r²SCAN+rVV10 predicts that a Pca2_1 Hf0.5Zr0.5O2 (011) slab in vacuum (8 cation layers) (c as the polar axis, Hf layers alternating with Zr layers, each surface carrying 3 adsorbed HF per 37 Å²) (remark: not checked against measurements) has a mean bond length in cation layer 7 (counted from the polarization's positive face) of 2.129 Å and a mean bond length in cation layer 8 (counted from the polarization's positive face) of 2.092 Å.
r²SCAN+rVV10 predicts that a Pca2_1 ZrO2 (101) slab in vacuum (8 cation layers) (polar c axis, -3% in-plane biaxial strain, unpassivated, face labels refer to the polarization before relaxation) (remark: not checked against measurements; the film left that phase as it relaxed, and what it became depends on the search) has a mean bond length in cation layer 7 (counted from the polarization's positive face) of 2.112 Å and a mean bond length in cation layer 8 (counted from the polarization's positive face) of 2.093 Å.
r²SCAN+rVV10 gives a Pca2_1 HfO2 (101) slab in vacuum (8 cation layers) (unpassivated film, in-plane lattice biaxially strained by +3%, c is the polar axis) (remark: not checked against measurements; it may have no barrier to the lower form; only metastable) a mean bond length in cation layer 7 (counted from the polarization's positive face) of 2.088 Å and a mean bond length in cation layer 8 (counted from the polarization's positive face) of 2.032 Å.